Calculated properties

compound; system; method; remark; peak cross-section of the O K-edge absorption (1st of 3 peaks) [Mb]; peak cross-section of the O K-edge absorption (2nd of 3 peaks) [Mb]; peak cross-section of the O K-edge absorption (3rd of 3 peaks) [Mb]
a-InGaZnO4 model prepared by cooling at 3 K/ps; O atom (neighbours Ga at 1.90 Å (which has 4 O), Ga at 2.03 Å (5 O), In at 2.11 Å (4 O)), pristine, quenched model 1, 1 eV broadening, energies calibrated against the measured ZnO peak; r²SCAN with half a core hole; "not checked against measurements; a learned potential made the glass"; 0.88; 1.45; 1.04